a-HfO2 slab with 6.7 surface OH per nm², reaction O-H* + SiH3Me → O-SiH2Me* + H2 (SiH3Me = methylsilane), 1.19 nm² cell, gas at 10 Pa; transition-state theory on HSE06-D3(BJ)//r2SCAN+rVV10 (remark: r2SCAN+rVV10 missed its lab check on sticking probabilities; one patch of a glass that a learned potential made; other bonds change too); Arrhenius activation energy of the reaction from the adsorbed state (250 °C): 0.74 eV; log10 of the rate constant of the reaction from the adsorbed state in s⁻¹ (250 °C): 3.9; log10 of the reverse rate constant in s⁻¹ (250 °C): 1.5; log10 of the reaction probability per collision (250 °C): -5.7
atomic N adsorbed on dried amorphous SiO2, with strained, exposed Si and 1.4 free OH per nm², coverage 0.69 per nm²; rev-vdW-DF2//r2SCAN+rVV10 (remark: the same calculation in r2SCAN+rVV10 missed its lab check; one small patch, and a learned potential made the glass; the surface is metastable, as it has a lower form; a bond of the surface opens); adsorption energy (negative if bound): -2.02 eV; adsorption energy (against half a free N2 molecule): 3.14 eV
SiH2I2 adsorption on Ru/Si-terminated CsCl-type RuSi(110); r2SCAN+rVV10//rev-vdW-DF2 (remark: the same calculation in rev-vdW-DF2 missed its lab check on binding energies); harmonic free energy of adsorption at 10 Pa (200 °C): -0.80 eV; harmonic free energy of adsorption at 10 Pa (300 °C): -0.54 eV; harmonic free energy of adsorption at 10 Pa (400 °C): -0.27 eV
Cr(C6H4O2)(H2O)4⁺ (aq), octahedral, quartet, ligand bound by 2 phenolic O; ligand, in any protonation state: catecholate; B3LYP-D4/C-PCM with no outer waters; highest harmonic wavenumber: 3810 cm-1
Be-for-Ti substitution in amorphous Ti42C17N41, mean over sites; r²SCAN (remark: a learned potential made the glass); magnetic moment of Be: 0.0 μB; distance from Be to its nearest atom: 1.69 Å
clean Ru(0001), Ru atom (bonded to 8 C, and to 3 Ru of the surface) of intact adsorbed (benzene)(1,3-cyclohexadiene)ruthenium, coverage 0.99 per nm²; RPBE ΔSCF on r2SCAN+rVV10 geometries (remark: not checked against measurements; partly dissociated, with a bond stretched by over 18%; at best metastable, as a reacted form is lower; less sure for a transition metal in a compound); core-level Ru 3d5/2 binding-energy shift (relative to Ru bonded to 10 C in gaseous Ru(C6H6)(chd), after adding the adsorbate-free surface's work function): -0.40 eV
AlH(acac)* decomposition to AlH* and acac* over Al/Sc-terminated Al3Sc(111), acac: acetylacetonate; optB88-vdW//rev-vdW-DF2 (remark: this method puts whole depositions too far uphill); reaction energy (each species adsorbed separately): 0.13 eV
breakdown of Al(C2H5)3F already adsorbed on Al/Rh-terminated RhAl(110) into Al(C2H5)2F* and C2H5*; optB88-vdW//rev-vdW-DF2 (remark: the same calculation in rev-vdW-DF2 missed its lab check; a bond is so stretched that an adsorbate may be little more than its pieces); activation barrier from the adsorbed reactant: 0.09 eV
gaseous (tert-butylimido)tris(dimethylamido)tantalum (Ta(NtBu)(NMe2)3), N atom (bonded to 2 C and Ta; one of 3 alike), isolated molecule; HSE06 ΔSCF on r2SCAN+rVV10 geometries (remark: its lab check passed, but lacked some of these elements); core-level N 1s binding energy (from the vacuum level, calibrated to one measured line): 403.22 eV; core-level N 1s binding-energy shift (relative to N bonded to 3 H in gaseous NH3): -2.30 eV
gas-phase ion-pair formation e⁻ + NiF(acac) → NiF⁺ + acac⁻ + e⁻, acac: acetylacetonato; r2SCAN-D4//ωB97X-D3(BJ) (remark: not checked against measurements); thermochemical threshold energy at 0 K: 10.98 eV
aqueous cleavage of the Si-O bond of Si(OH)2-O in the ring Si(OH)2O(SiH2O)2 (a cluster model of strained SiO2) by acid hydrolysis with H3O⁺, 3 further explicit waters, etchant at 1 mol/L, associative path; r2SCAN-D4/SMD//B3LYP-D4 (remark: this method missed its lab check; probably too high, as the hydronium must stay beside the bond); Gibbs energy barrier at 25 °C (largest rise from the reactants or any minimum reached first): 89.0 kJ/mol; log10 of the Eyring rate per bond in s⁻¹ (25 °C, 1 mol/L of etchant): -2.8
amorphous indium-zinc oxide (1:3 In:Zn), In atom (bonded to 5 O; 3.81 Å from the defect) at interstitial H (charge +1; as a hydroxyl; nearest metals Zn at 2.5 Å, In at 2.6 Å, Zn at 2.6 Å, Zn at 2.6 Å and Zn at 2.6 Å); r²SCAN (remark: not checked against measurements; a learned potential made the glass; without the cell's charged background, about 0.2 eV higher per unit of positive charge; with the core hole its sign may differ); initial-state In 1s binding-energy shift (relative to its element's mean in the defect-free film): 0.01 eV; initial-state In 1s binding-energy shift (relative to the same atom without the defect): 0.15 eV
Pt3Sb2 (Ibam, orthorhombic), r2SCAN structure, axes c < a < b; PBEsol + Boltzmann transport with a constant mean free path (remark: not checked against measurements); transverse orbital magnetoresistance Δρ/ρ (averaged over three axes, with field times mean free path at 100 T nm): 2.8 %; transverse orbital magnetoresistance Δρ/ρ (averaged over three axes, with field times mean free path at 1000 T nm): 68 %; longitudinal orbital magnetoresistance Δρ/ρ (averaged over three axes, with field times mean free path at 100 T nm): 1.1 %; longitudinal orbital magnetoresistance Δρ/ρ (averaged over three axes, with field times mean free path at 1000 T nm): 21 %
the Σ49 (9-14)[11-2] symmetric tilt grain boundary in fcc Al; LAK + Landauer transport (remark: the same calculation in r2SCAN missed its lab check); specific resistance: 0.385 fΩ m²; mean electron reflection probability: 34.9 %; Landauer conductance per area: 0.9068 ×10¹⁵ S/m²
gas-phase dissociative electron attachment e⁻ + BEtCl → BEt + Cl⁻; r2SCAN-D4//ωB97X-D3(BJ) (remark: not checked against measurements); thermochemical threshold energy at 0 K: 1.00 eV
gaseous Al(N(CH3)2)2(dmap), dmap: 1-dimethylamino-2-propoxide; PBE0-D3(BJ); shortest Al-N distance (centre to ligand): 1.805 Å; longest Al-N distance (centre to ligand): 2.075 Å; Al-O distance (centre to ligand): 1.748 Å; intrinsic atomic orbital charge on the central Al: 1.21 e; Bader charge on the central Al: 2.49 e